* triclinic Ta₃NbSn₂O₁₂ in P1: DFT (PBEsol) hole effective mass (harmonic mean over directions) 1.027 m0, ω_max(Γ) of the simulation cell 897.2 cm⁻¹, mixing energy relative to Ta₂SnO₆ and Nb₂SnO₆ in the C2/c structure 0.001 meV atom⁻¹
* EuAu2Ge2 in I4/mmm, (100) surface, 8.8 Å film: DFT (PBEsol) net spin moment 1.38 μB/atom